Hf6PtAl2 [P-62m], -3% biaxial strain in the (11-20) plane, other dimensions held | rMS-RPBEl | DOS near E_F (about ±0.2 eV): 0.807 states/eV per atom | strain energy: 35.30 meV per atom | mean biaxial stress (tension positive): -9.883 GPa